Calculated properties

Crystal  System  Functional  Remark  Infrared intensity lost (per cell, as that of one line of the same height) [km/mol]
hydroxylated (101) face of α-cristobalite SiO₂ with 4.9 OH nm⁻² present as single silanols  loss peak (mostly the O-H stretch of weakly hydrogen-bonded OH bonded to Si) in the infrared difference spectrum (after less before, reacting groups only, field normal to the surface, 20 cm-1 line width) of the step O-H* + SiPh(OMe)3 → O-SiPh(OMe)2* + MeOH, in-plane cell area of 1.6 nm²  r2SCAN+rVV10  not checked against measurements; the product may have lower forms  36